Simulation summary

formula	space group	system	theory	remark	result
diamond cubic Si	Fd-3m	(001) surface, 16.3 Å film, hydrogen-capped	r2SCAN meta-GGA	doubtful: it includes the strain energy of another functional's geometry	surface energy referenced to the bulk and molecular H2 0.527 J m⁻²
Pt2TlS3	P-3m1	-	DFT (PBE)	-	unit-cell edge length a 7.199 Å; c lattice constant 6.257 Å
Na2HgSn	F-43m	neutral Sn vacancy (VSn), 32-atom host supercell	DFT (PBEsol)	-	mean radial shift ⟨Δr⟩ of the defect's first neighbours (negative if inward) -0.278 Å; largest displacement magnitude among host-lattice atoms 0.616 Å
FeNiB2	Pmn2_1	-	r2SCAN meta-GGA	-	V/N 7.7 Å³ per atom